P [Imma, No. 74] | DFT (r2SCAN) | energy of formation 0.10 eV/atom; vs lab value: P (red): formation enthalpy = -18.4 kJ/mol, or -0.191 eV/atom (298 K, relative to white P)
Cs2RbNp3O12 (cesium rubidium neptunium oxide) [R-3m, No. 166] | DFT (r2SCAN) | energy of formation -2.62 eV/atom
ordered La2In0.75Ga0.25 [Cmc21, No. 36] | DFT (r2SCAN) | energy of formation -0.49 eV/atom
Pd6Ca2GeB [R-3m, No. 166] | DFT (r2SCAN) | energy of formation -0.65 eV/atom
K5Co2O4 [P-1] | DFT (r2SCAN) | energy of formation -1.28 eV/atom
CaFeN3 (calcium iron nitride) [Cmcm, No. 63] | DFT (r2SCAN) | energy of formation -0.44 eV/atom
Ba7Al4Sb9 (barium aluminum antimonide) [Pmmn, No. 59] | r2SCAN+rVV10 | energy of formation -0.99 eV/atom
Sr2BiO4 [Pbam] | DFT (r2SCAN) | energy of formation -2.25 eV/atom
LaPt2GaAl intermetallic [P4/nmm, No. 129] | DFT (r2SCAN) | energy of formation -1.13 eV/atom
Ag4Au3 intermetallic [C2/m, No. 12] | DFT (r2SCAN) | energy of formation -0.02 eV/atom
Ca3Pd7Zn2 intermetallic [R-3m, No. 166] | DFT (r2SCAN) | energy of formation -0.69 eV/atom
Mg5Ag4 intermetallic [P63/mcm, No. 193] | DFT (r2SCAN) | energy of formation -0.16 eV/atom
Mg5PdZn2 [I4/mcm] | DFT (r2SCAN) | energy of formation -0.21 eV/atom
K2La2IrO7 (potassium lanthanum iridium oxide) [R-3c, No. 167] | DFT (r2SCAN) | energy of formation -2.34 eV/atom
Ba2Mg3Ge4 (barium magnesium germanide) [C2/m, No. 12] | DFT (r2SCAN) | energy of formation -0.56 eV/atom
Rh3PtGa4 intermetallic [I4/mmm, No. 139] | DFT (r2SCAN) | energy of formation -0.65 eV/atom
Mg2Ni5AlB2 (magnesium nickel aluminum boride) [P4/mbm, No. 127] | DFT (r2SCAN) | energy of formation -0.40 eV/atom
C2H5KN3O4PS [P-1, No. 2] | r2SCAN+rVV10 | energy of formation -0.97 eV/atom
Tl2CuMn2Se6 (thallium copper manganese selenide) [C2/m, No. 12] | DFT (r2SCAN) | energy of formation -0.48 eV/atom
SrMg5Ni2 intermetallic [Immm, No. 71] | DFT (r2SCAN) | energy of formation -0.04 eV/atom
SnNbCl6 (tin niobium chloride) [C2/m, No. 12] | r2SCAN+rVV10 | energy of formation -1.39 eV/atom
Ca3Ge(SO4)2(OH)6·3H2O [P63/mmc, No. 194] | DFT (r2SCAN) | energy of formation -1.74 eV/atom
CaTiVP3O12 [Cc, No. 9] | r2SCAN+U | energy of formation -2.86 eV/atom
BaCu2MnBr8 (barium copper manganese bromide) [C2/m, No. 12] | r2SCAN+U+rVV10 | energy of formation -1.06 eV/atom
Ba4LaTi5O15 (barium lanthanum titanium oxide) [C2/m, No. 12] | r2SCAN+U | energy of formation -3.45 eV/atom
Mn2OF3 [Pnma, No. 62] | r2SCAN+U | energy of formation -2.62 eV/atom
HfZn2Ga [P4/mmm] | DFT (r2SCAN) | energy of formation -0.39 eV/atom
InKBrCl [P4mm, No. 99] | r2SCAN+rVV10 | energy of formation -1.46 eV/atom
Ca4Ag3 intermetallic [R-3m, No. 166] | DFT (r2SCAN) | energy of formation -0.21 eV/atom
Ca2IrZn3 [R-3m] | DFT (r2SCAN) | energy of formation -0.41 eV/atom
BaCu5Al2 intermetallic [Immm, No. 71] | DFT (r2SCAN) | energy of formation 0.01 eV/atom
ScRhPdBi intermetallic [F-43m, No. 216] | DFT (r2SCAN) | energy of formation -0.61 eV/atom